{"compound": "CdAl4Sb4S", "space_group": "R3m, No. 160", "method": "WC", "average electron effective mass [mₑ]": 0.12}